Computed values

BaSbO3 [R-3], -1.5% (11-20) biaxial strain / DFT (PBEsol) / min. optical phonon freq. at Γ (imag. as negative) 50.05 1/cm
Mg2Cd4TeSSe4 [C2/m] / r2SCAN meta-GGA / min. optical phonon freq. at Γ (imag. as negative) -27.44 1/cm
Ta3NbCr2 [P4/mmm], using the Ta3NbMo2 cell parameters / r2SCAN meta-GGA / min. optical phonon freq. at Γ (imag. as negative) 36.36 1/cm
CdHg3ZnS5 [R3m] / r2SCAN meta-GGA / min. optical phonon freq. at Γ (imag. as negative) 18.32 1/cm
open-framework Si (Si24) [Cmcm], +0.8% uniaxial strain along [010] / DFT-LDA / min. optical phonon freq. at Γ (imag. as negative) 54.81 1/cm
Ba3PbZr2O9 [P-3m1] / MACE-MPA-0 (machine-learned potential) / min. optical phonon freq. at Γ (imag. as negative) -49.90 1/cm
CdCN2 [R-3m], +1.2% shear strain between [11-20] and [1-100] / HSE06 hybrid DFT / min. optical phonon freq. at Γ (imag. as negative) 175.3 1/cm
Lu2RuNi3 [R-3m], -3.6% biaxial strain in the (10-10) plane / HSE06 hybrid DFT / min. optical phonon freq. at Γ (imag. as negative) 83.89 1/cm